First-principles data

According to vdW-DF3-opt2, KTlGe$_{2}$H$_{6}$ (Pm) has an E$_{f}$ of 0.0 eV atom⁻¹.
At the RPA@r²SCAN level, InGaMgS$_{4}$ (R3m) shows an E$_{f}$ of -1.0 eV atom⁻¹.
According to hybrid DFT (HSE06), CaFeOS (Cmc2$_{1}$) has an E$_{f}$ of -2.0 eV atom⁻¹.
According to DFT (r2SCAN), Na2O (P63mc) has an E$_{f}$ of -1.3 eV atom⁻¹. Measurements on Na2O (anti-fluorite, Fm-3m) find a formation enthalpy of -99.4 kcal/mol (298 K).
At the r²SCAN+rVV10 level, TiSiC$_{2}$ (R3m) shows an E$_{f}$ of 0.4 eV atom⁻¹.
According to vdW-DF-cx, Sr$_{2}$FePbO$_{6}$ (I4/m) (remark: not the ground state; doubtful: it includes the strain energy of another functional's geometry) has an E$_{f}$ of -2.1 eV atom⁻¹.
According to DFT-PBEsol, Cr$_{2}$Al (I4/mcm) has an E$_{f}$ of 0.3 eV atom⁻¹. In experiments on Cr2Al (C11, I4/mmm), the formation enthalpy is -32.7 kJ/mol, or -0.113 eV/atom.
At the PBE+U level, Eu3Cu3Sb4 (I-43d) shows an E$_{f}$ of -0.6 eV atom⁻¹.
According to rVV10, Cu$_{7}$In (Fm$\bar{3}$m) (remark: doubtful: it includes the strain energy of another functional's geometry) has an E$_{f}$ of 0.1 eV atom⁻¹.
According to DFT (r2SCAN), CsVAs2S7 (C2) has an E$_{f}$ of -0.6 eV atom⁻¹.
According to hybrid DFT (HSE06), TaAsSe (P4/nmm) (remark: doubtful: it includes the strain energy of another functional's geometry) has an E$_{f}$ of -0.3 eV atom⁻¹.
At the DFT (r2SCAN) level, Co$_{5}$NiGe$_{4}$ (Pm) (remark: doubtful: it includes the strain energy of another functional's geometry) shows an E$_{f}$ of 0.0 eV atom⁻¹.